Calculated properties

1. ZnO (zinc oxide), Co_Zn center, total magnetic moment 4 μB for q = +1 and 3 μB for q = 0: HISS + one-dimensional multiphonon theory with HSE06 coupling (remark: other routes probably dominate; depends on where the coupling is taken; such values missed their lab check badly, and real capture can be far faster) direct multiphonon capture cross-section at 300 K (electron capture at charge +1) 1.3e-20 cm²
2. Si, Al_Si–B_Si center, total magnetic moment 1 μB for q = -1 and 0 μB for q = -2: DD-r2SCAN + one-dimensional multiphonon theory with HSE06 coupling (remark: the pair isn't bound at some charges; other routes probably dominate; such values missed their lab check badly, and real capture can be far faster) direct multiphonon capture cross-section at 300 K (electron capture at charge -1) 1.1e-20 cm²
3. rutile SnO2 in P42/mnm, Bi on Sn's site, net spin 1 μB at charge 0 and 0 μB at charge -1: HSE06 + one-dimensional multiphonon theory (remark: other routes probably dominate; such values missed their lab check badly, and real capture can be far faster) direct multiphonon capture cross-section at 300 K (hole capture at charge -1) 2e-23 cm², direct multiphonon capture cross-section at 150 K (hole capture at charge -1) 7.3e-24 cm², direct multiphonon capture cross-section at 450 K (hole capture at charge -1) 1.3e-22 cm², direct multiphonon capture coefficient at 300 K (hole capture at charge -1) 2e-16 cm³/s, activation energy of the capture cross-section near 300 K (hole capture at charge -1) 0.09 eV
4. wurtzite AlN in P63mc, Mo on Al's site, net spin 1 μB at charge +2 and 2 μB at charge +1: DD-r2SCAN + one-dimensional multiphonon theory with HSE06 coupling (remark: from an extrapolated curve; other routes probably dominate; such values missed their lab check badly, and real capture can be far faster) direct multiphonon capture cross-section at 300 K (hole capture at charge +1) 4.5e-24 cm²